Computed values

Task: estimate the r2SCAN+rVV10 result for the (110) facet of AlLa₃Te₆ (Cmc2₁, no. 36).
Answer: ionisation energy 4.58 eV